Task: estimate the GGA-PBE result for the (1 0 0) facet of WTiO$_{4}$ (space group I$\bar{4}$m2) (slab thickness = 5.9 Å).
Answer: mean nearest-neighbour distance 1.867 Å, film thickness (nucleus to nucleus) 5.963 Å and separation of the closest pair of atoms 1.715 Å

Q: What does GGA-PBEsol give for the (010) surface of Mo3Al (space group Immm) (6.6 Å film)?
A: The mean nearest-neighbour distance is 2.621 Å, the film thickness (nucleus to nucleus) is 4.411 Å and the separation of the closest pair of atoms is 2.572 Å.

Task: estimate the GGA-PBEsol result for the (1 0 0) facet of Si$_{3}$C$_{2}$Ge (space group I$\bar{4}$m2) (slab thickness = 9.8 Å) (remark: doubtful: the k-mesh, or the interpolation on it, may be too coarse).
Answer: mean nearest-neighbour distance 1.961 Å, film thickness (nucleus to nucleus) 9.616 Å and separation of the closest pair of atoms 1.815 Å

Q: What does r²SCAN give for the (1 1 0) facet of ThSiO$_{4}$ (space group I4$_{1}$/amd) (slab thickness = 5.0 Å)?
A: The mean nearest-neighbour distance is 1.753 Å, the film thickness (nucleus to nucleus) is 4.324 Å and the separation of the closest pair of atoms is 1.621 Å.

Q: What does GGA-PBE give for the (0 1 0) facet of In$_{2}$GaAs$_{2}$Sb (space group Imm2) (slab thickness = 13.1 Å)?
A: The mean nearest-neighbour distance is 2.591 Å, the film thickness (nucleus to nucleus) is 11.24 Å and the separation of the closest pair of atoms is 2.498 Å.

Q: What does GGA-PBE give for the (001) surface of Te (space group Pm-3m) (19.2 Å film)?
A: The mean nearest-neighbour distance is 3.137 Å, the film thickness (nucleus to nucleus) is 15.85 Å and the separation of the closest pair of atoms is 3.134 Å.

Task: estimate the GGA-PBE result for the (0 0 1) facet of LaMnSi$_{2}$ (space group Cmcm) (slab thickness = 4.0 Å).
Answer: mean nearest-neighbour distance 2.568 Å, film thickness (nucleus to nucleus) 2.142 Å and separation of the closest pair of atoms 2.395 Å

Task: estimate the GGA-PBEsol result for the (1 1 0) facet of Zr$_{2}$CN (space group P4/mmm) (slab thickness = 6.9 Å).
Answer: mean nearest-neighbour distance 2.251 Å, film thickness (nucleus to nucleus) 4.707 Å and separation of the closest pair of atoms 2.182 Å

Task: estimate the GGA-PBEsol result for the (1 1 0) facet of ZrTi$_{2}$N$_{3}$ (space group I4/mmm) (slab thickness = 4.4 Å).
Answer: mean nearest-neighbour distance 2.086 Å, film thickness (nucleus to nucleus) 2.225 Å and separation of the closest pair of atoms 2.051 Å

Q: What does PBE+D3(BJ) give for a two-dimensional (2D) nanosheet of BiSbTe$_{3}$ (space group R3m) (1 ML)?
A: The mean nearest-neighbour distance is 3.046 Å, the z$_{max}$ − z$_{min}$ of the atomic positions is 7.490 Å and the unit cell dimension a is 4.284 Å.

Q: What does GGA-PBE give for the (010) surface of In4P2AsSb (space group Cm) (4.4 Å film)?
A: The mean nearest-neighbour distance is 2.575 Å, the film thickness (nucleus to nucleus) is 3.471 Å and the separation of the closest pair of atoms is 2.514 Å.

Q: What does GGA-PBE give for the (1 1 0) facet of TiNi$_{2}$Al (space group Fm$\bar{3}$m) (slab thickness = 4.2 Å)?
A: The mean nearest-neighbour distance is 2.407 Å, the film thickness (nucleus to nucleus) is 2.100 Å and the separation of the closest pair of atoms is 2.382 Å.

Q: What does GGA-PBEsol give for the (10$\bar{1}$0) facet of NiPt (space group R$\bar{3}$m) (slab thickness = 4.6 Å)?
A: The mean nearest-neighbour distance is 2.469 Å, the film thickness (nucleus to nucleus) is 3.388 Å and the separation of the closest pair of atoms is 2.433 Å.

Q: What does GGA-PBE give for the (1 0 0) facet of PdAuSn$_{8}$ (space group C222) (slab thickness = 6.6 Å)?
A: The mean nearest-neighbour distance is 2.798 Å, the film thickness (nucleus to nucleus) is 4.418 Å and the separation of the closest pair of atoms is 2.722 Å.

Task: estimate the GGA-PBEsol result for the (1 1 0) facet of RuCoAl$_{2}$ (space group P4/mmm) (slab thickness = 8.2 Å).
Answer: mean nearest-neighbour distance 2.464 Å, film thickness (nucleus to nucleus) 6.252 Å and separation of the closest pair of atoms 2.394 Å

Q: What does GGA-PBE give for the (1 0 0) facet of InBi (space group P4/nmm) (slab thickness = 7.5 Å)?
A: The mean nearest-neighbour distance is 3.253 Å, the film thickness (nucleus to nucleus) is 4.948 Å and the separation of the closest pair of atoms is 3.190 Å.